interstitial H atom in the vicinity of the a-HfO₂/a-SiO₂ interface, 0.7 Å into the amorphous SiO2 from interface 2, bonded to 1 O at charge +1, bonded to 1 Hf at charge -1
functional: DFT-HSE06
remark: one site in one model; the H stays a proton, with its electrons on the stack's own atoms
net spin magnetic moment in charge state 0: 1 Bohr magnetons
shortest interatomic distance from the H atom to a bonded neighbour, O, charge state 0: 0.972 Å
IAO partial charge on H (charge state 0): 0.42 e
Hirshfeld spin moment of the Hf atom carrying the most spin, charge state 0: 0.39 Bohr magnetons

an O vacancy with added 2 Cl near the interface of amorphous Al2O3 on amorphous InGaZnO4, 0.6 Å into the amorphous Al2O3 from interface 1
functional: DFT-HSE06
remark: one site in one model
net spin magnetic moment in charge state +1: 1 Bohr magnetons
Hirshfeld spin moment of the O atom carrying the most spin, charge state +1: 0.55 Bohr magnetons

Mo_W-V_Se defect pair in a free-standing 2H-WSe₂ monolayer
functional: DFT-HSE06
remark: such sites, shapes and spins missed their lab check
total spin magnetization for charge state 0: 0.0 Bohr magnetons
nearest-neighbour Mo–Se distance in charge state 0: 2.49 Å
net atomic charge of Mo from Bader analysis, charge state 0: 0.90 e
total spin magnetization for charge state -1: 1 Bohr magnetons
nearest-neighbour Mo–Se distance in charge state -1: 2.50 Å
net atomic charge of Mo from Bader analysis, charge state -1: 0.92 e

interstitial H near the interface of nitrided SiO2 on 4H-SiC(11-20), 5.5 Å into the amorphous SiO2 from interface 1, bonded to 1 O at charge +1, bonded to 1 Si at charge -1
functional: DFT-HSE06
remark: one site in one model; its depth differs with its charge
net spin magnetic moment in charge state -1: 0.00 Bohr magnetons
shortest interatomic distance from the H atom to a bonded neighbour, Si, charge state -1: 1.492 Å
IAO partial charge on H (charge state -1): -0.23 e

an O vacancy near the interface of amorphous HfO2 on amorphous Al2O3, 0.3 Å into the amorphous Al2O3 from interface 2, at a site bonded to 1 Al + 2 Hf
functional: DFT-HSE06
remark: one site in one model
net spin magnetic moment in charge state 0: 0.00 Bohr magnetons
d_min(Al-Hf) across the vacancy, q = 0: 3.06 Å

missing O atom near the interface of amorphous Al₂O₃ with amorphous InGa₃Zn₂O₈, 5.0 Å into the amorphous InGa3Zn2O8 from interface 2, at a site bonded to 2 Ga + 2 Zn
functional: DFT-HSE06
remark: one site in one model
net spin magnetic moment in charge state 0: 0.00 Bohr magnetons
d_min(Ga-Zn) across the vacancy, q = 0: 2.56 Å

interstitial H atom in the vicinity of the a-Al₂O₃/a-SiO₂ interface, 0.3 Å into the amorphous SiO2 from interface 2, bonded to 1 O at charge +1, bonded to 1 Al at charge -1
functional: DFT-HSE06
remark: one site in one model; its depth differs with its charge
net spin magnetic moment in charge state -1: 0.00 Bohr magnetons
shortest interatomic distance from the H atom to a bonded neighbour, Al, charge state -1: 1.66 Å
IAO partial charge on H (charge state -1): -0.27 e

In adsorbed on a freestanding phosphorene monolayer
functional: DFT-HSE06
remark: such sites, shapes and spins missed their lab check
total spin magnetization for charge state +1: 0.0 Bohr magnetons
nearest-neighbour In–P distance in charge state +1: 2.92 Å
vertical height of In above the outermost atomic layer of the monolayer, charge state +1: 2.20 Å
net atomic charge of In from Bader analysis, charge state +1: 0.65 e
total spin magnetization for charge state 0: 1 Bohr magnetons
nearest-neighbour In–P distance in charge state 0: 2.89 Å

free-standing hexagonal BN monolayer with one B atom replaced by P
functional: DFT-HSE06
remark: such sites, shapes and spins missed their lab check
total spin magnetization for charge state +1: 1 Bohr magnetons
nearest-neighbour P–N distance in charge state +1: 1.62 Å
net atomic charge of P from Bader analysis, charge state +1: 2.77 e
total spin magnetization for charge state 0: 0.0 Bohr magnetons
nearest-neighbour P–N distance in charge state 0: 1.71 Å
net atomic charge of P from Bader analysis, charge state 0: 2.17 e

O vacancy with added H near the amorphous SiO₂/amorphous InGaZnO₄ interface (model 2), 2.3 Å into the amorphous InGaZnO4 from interface 1
functional: DFT-HSE06
remark: one site in one model; the passivant doesn't stay bonded at the defect
net spin magnetic moment in charge state +3: 0.00 Bohr magnetons
shortest interatomic distance from the H atom to a bonded neighbour, O, charge state +3: 0.970 Å
IAO partial charge on H (charge state +3): 0.40 e

Zr on N's site in free-standing monolayer ZrNCl (β)
functional: DFT-HSE06
remark: the same atoms are lower as another defect; a carrier spreads over the cell; such sites, shapes and spins missed their lab check
total spin magnetization for charge state 0: 1 Bohr magnetons

N substitutional at the Se site of freestanding single-layer 1T-HfSe₂
functional: DFT-HSE06
remark: such sites, shapes and spins missed their lab check
total spin magnetization for charge state -1: 0.0 Bohr magnetons
nearest-neighbour N–Hf distance in charge state -1: 2.04 Å
net atomic charge of N from Bader analysis, charge state -1: -1.67 e

W on Mo's site in free-standing monolayer 2H-MoTe2
functional: DFT-HSE06
remark: such sites, shapes and spins missed their lab check
total spin magnetization for charge state 0: 0.0 Bohr magnetons
nearest-neighbour W–Te distance in charge state 0: 2.71 Å
net atomic charge of W from Bader analysis, charge state 0: 0.72 e

K adatom defect in free-standing monolayer MoSe₂ (2H phase)
functional: DFT-HSE06
remark: such sites, shapes and spins missed their lab check
total spin magnetization for charge state +1: 0.0 Bohr magnetons
nearest-neighbour K–Se distance in charge state +1: 3.35 Å
vertical height of K above the outermost atomic layer of the monolayer, charge state +1: 2.75 Å
net atomic charge of K from Bader analysis, charge state +1: 0.92 e
total spin magnetization for charge state 0: 1 Bohr magnetons
nearest-neighbour K–Se distance in charge state 0: 3.23 Å

O vacancy near the interface of orthorhombic Hf₀.₅Zr₀.₅O₂(100) on amorphous SiO₂, 0.7 Å into the amorphous SiO2 from interface 2, at a site bonded to 1 Hf + 1 Si
functional: DFT-HSE06
remark: one site in one model
net spin magnetic moment in charge state 0: 0.00 Bohr magnetons
d_min(Si-Hf) across the vacancy, q = 0: 5.29 Å

interstitial H near the interface of Si4O5N2 on Si(001), 0.1 Å into the Si from interface 1, bonded to 1 N at charge +1, bonded to 1 Si at charge -1
functional: DFT-HSE06
remark: one site in one model
net spin magnetic moment in charge state -1: 0.00 Bohr magnetons
shortest interatomic distance from the H atom to a bonded neighbour, Si, charge state -1: 1.543 Å
IAO partial charge on H (charge state -1): -0.21 e